| Crystal | Symmetry | Theory | Remark | Result |
|---|---|---|---|---|
| Ba₄Ta₂O₉(101̄2) covered by Al(100), lattice match 2 | - | r2SCAN+rVV10 with HSE06 band edges | this method failed a lab check: a barrier's change between two metals on one substrate | φ_Bn 1.71 eV; φ_Bp 3.89 eV |
| Mn₃FeP₄ | Pm, no. 6 | DFT (r2SCAN) | - | largest local moment 2.35 μ_B; μ_0M 0.00 T; abs(P(E_F)) 0.00 %; energy advantage of parallel spin alignment over the best alternative arrangement -53 meV per magnetic atom |
| F-43m GaSb(110) on R-3 Ba2BiSbO6(10-14) | - | r2SCAN+rVV10 with HSE06 band edges | - | VBM of the film relative to the substrate 2.10 eV; CBM of the film relative to the substrate 0.0143 eV |
| Zn/Ga₂AsP(001) Schottky junction | - | r2SCAN with HSE06 band edges | this method failed a lab check: a barrier's change between two contacts on one III–V crystal; this method failed a lab check: a barrier's change between two nitrides or other such compounds on Si or Ge | φ_Bn 1.32 eV; φ_Bp 0.491 eV |
| Na₂Te(110) deposited on HfSiO₄(110) | - | r2SCAN+rVV10 | - | work per unit area to separate the interface into two free surfaces 0.764 J m⁻²; minimum atom–atom distance between film and substrate 2.23 angstrom; dipole potential step across the interface -0.996 eV |
| GaPO₄(0001) covered by ScNi₂(111) | - | r2SCAN+rVV10 with HSE06 band edges | this method failed a lab check: a barrier's change between two metals on one substrate | φ_Bn 1.30 eV; φ_Bp 5.42 eV |
| CaMoO₄(001)/Sb₂Te₃(0001) | - | r2SCAN+rVV10 with HSE06 band edges | - | VBM of the film relative to the substrate -3.43 eV; CBM of the film relative to the substrate 1.17 eV |
| Sr₂Sn(100) covered by Pd₂Si(0001) | - | r2SCAN+rVV10 with HSE06 band edges | this method failed a lab check: a barrier's change between two metals on one substrate | φ_Bn 0.0662 eV; φ_Bp 0.461 eV |
| La₂O₂Te(103)/TlCl(110) | - | r2SCAN+rVV10 with HSE06 band edges | - | VBM of the film relative to the substrate 1.67 eV; CBM of the film relative to the substrate 2.02 eV |
| P-4m2 InGaP2(100) [zincblende (110)] on I-42d ZnSnAs2(110) | - | r2SCAN+rVV10 | - | work per unit area to separate the interface into two free surfaces 1.71 J m⁻²; minimum atom–atom distance between film and substrate 2.35 angstrom; dipole potential step across the interface 0.195 eV |
| Fm-3m TiN(100) on I-42d AgInSe2(110) | - | r2SCAN+rVV10 | this method failed a lab check: work of separation | work per unit area to separate the interface into two free surfaces 0.907 J m⁻² |
| Cr₂AlC(0001) deposited on WN(0001) | - | r2SCAN+rVV10 | - | work per unit area to separate the interface into two free surfaces 7.72 J m⁻²; minimum atom–atom distance between film and substrate 2.66 angstrom; contact potential difference Φ(film) − Φ(substrate) -0.596 eV |